| Formula | Case | Method | Remark | Quadrupole interaction constant C_Q of the ⁷¹Ga nucleus [MHz] | η<sub>Q</sub> |
|---|---|---|---|---|---|
| amorphous InGaZnO4 | Ga atom (bonded to 4 O; 2.92 Å from the defect) at an O vacancy holding one H (charge +1; as H on metal; the missing O was bonded to 2 Ga and 1 Zn; nearest metals Ga at 1.9 Å, Zn at 2.4 Å, Ga at 2.9 Å, Ga at 3.0 Å and In at 3.5 Å) | r2SCAN | such values missed their lab check; a learned potential made the glass | 13.1 | 0.83 |